At the PBEsol level, Sc4PdPt3Sb4 [P-43m] shows a longitudinal speed of sound in a polycrystal of 4.682 km/s, a transverse speed of sound in a polycrystal of 2.515 km/s and an elastic Debye temperature of 303.5 K.
At the PET-OMat-S (machine-learned potential) level, a (11-20) slab of TaNbMo3 [R3m] (9.1 Å thick film) shows a surface energy of 2.64 J/m².
At the PBEsol level, a Hg_Ni center in NiMn [P4/mmm] (site fraction 1/18) shows a density of states within about 0.4 eV of the Fermi level of 0.856 states/eV per atom, a net spin moment of the cell of 0.000 μB and a largest spin moment on one atom of 3.105 μB.
At the rev-vdW-DF2 level, MoVSeTe3 [P3m1] shows a density of states within about 0.4 eV of the Fermi level of 0.360 states/eV per atom, a spin polarisation near the Fermi level of -17.90 % and a largest spin moment on one atom of 0.798 μB.
At the PBE0@PBE level, a (110) slab of CsCl-type KCl (15.9 Å thick film) shows a theoretical smallest direct gap of 6.287 eV. Experimentally, bulk KCl (NaCl type, Fm-3m) has a band gap of 8.5 eV.
According to PBE+D3(BJ), a 2D form of NbWS4 [Cm] (number of layers: 2) has a cleavage energy of 0.62 J/m².
At the r2SCAN level, a (11-20) slab of wurtzite AlSb (13.0 Å thick film) shows a surface energy of 0.59 J/m².
At the LDA level, a S_Se^{×} center in TaWS3Se [P3m1] (periodic cell with 24 atoms) shows a density of states within about 0.4 eV of the Fermi level of 0.351 states/eV per atom.
At the MACE-MPA-0 (machine-learned potential) level, ordered Hg0.5Zn0.5Te [R3m] shows an energy of formation of -0.32 eV per atom.
At the vdW-DF-C09 level, a (110) slab of vacancy-ordered double perovskite Cs2WCl6 (7.2 Å thick film) (remark: doubtful: it includes the strain energy of another functional's geometry) shows a surface energy of 0.29 J/m².
At the SevenNet-0+D3(BJ) (machine-learned potential) level, BiSbS3 [P2_1/m] shows a volume of 24.3 Å³ per atom.
According to r2SCAN, a Se_Br center in ScV2N2Br [P-6m2] (site fraction 1/4) has a density of states within about 0.4 eV of the Fermi level of 0.646 states/eV per atom, a spin polarisation near the Fermi level of 37.26 %, a net spin moment of the cell of 10.23 μB and a largest spin moment on one atom of 1.375 μB.
According to PBEsol, SnPbSi2S6 [R3] has a density of 3.614 g/cm³, a mean distance to the nearest neighbour of 2.210 Å, a lattice constant a of 6.545 Å, a lattice constant c of 21.34 Å, a mean distance from Pb to its 6 nearest neighbours of 2.929 Å and a mean distance from Sn to its 6 nearest neighbours of 2.851 Å.
According to PBE, Zr2CSi [Pmc2_1] (remark: doubtful: it includes the strain energy of another functional's geometry) has an energy of formation of -0.46 eV per atom.
According to PBE, a V_Al^{×} center in ordered In0.5Al0.5P0.5As0.5 [R3m] (28-atom cell, μ_i = μ_i(pure element)) has a defect formation energy of 3.89 eV.
At the PBE+D3(BJ) level, a P_Se center in 1T-PtSe2 [P-3m1] (site fraction 1/18) shows a substitution energy of 0.23 eV.